DFT results

Task: estimate the DFT-r2SCAN result for Ta2Nb2Ru(110) (space group I4/mmm) (4.5 Å slab).
Answer: computed band gap 0.00 eV

Task: estimate the r²SCAN0 result for Sr4O2TeSe (space group Amm2).
Answer: computed band gap 3.30 eV

Task: estimate the DFT-r2SCAN result for Ba2MgB2S6 (space group C2/m).
Answer: computed band gap 2.16 eV

Q: What does DFT-HSE06 give for SrCuAs (space group P63/mmc)?
A: The computed band gap is 0.53 eV.

Q: What does mTASK give for Sr5N2S2(110) (space group C2/m) (13.4 Å slab) (remark: doubtful)?
A: The computed band gap is 2.34 eV.

Q: What does TPSS give for Pb5SSe3Te (space group I4mm)?
A: The computed band gap is 0.56 eV.

Task: estimate the DFT-PBEsol result for In2Al3P4As (space group Imm2).
Answer: computed band gap 1.35 eV

Task: estimate the rVV10 result for MgZn2Sn5O8 (space group Pmm2).
Answer: computed band gap 1.37 eV

Task: estimate the DFT-PBEsol result for Cd4SnS3Te2 (space group R3m).
Answer: computed band gap 0.00 eV

Q: What does DFT-HSE06 give for SrPtAl2 (space group R-3m)?
A: The computed band gap is 0.00 eV.

Task: estimate the DFT-r2SCAN result for FeB-type HfSi (space group Pnma).
Answer: computed band gap 0.00 eV

Task: estimate the DFT-HSE06 result for a (100) surface slab of CaAu2Si2 (~11 Å thick, outermost Au replaced by Ni).
Answer: computed band gap 0.00 eV

Task: estimate the HSE06+D3(BJ) result for a 2D form of VPdTe4 (space group Cm) (1L nanosheet).
Answer: computed band gap 0.00 eV

Q: What does HISS+SOC give for Mg2HgZnS4(100) (space group I-42m) (11.3 Å slab)?
A: The computed band gap is 3.35 eV.

Q: What does HISS give for Ti4Co(100) (space group I4/m) (3.5 Å slab)?
A: The computed band gap is 0.00 eV.

Task: estimate the DFT-HSE06 result for FrCdI3 (space group C2/m).
Answer: computed band gap 3.85 eV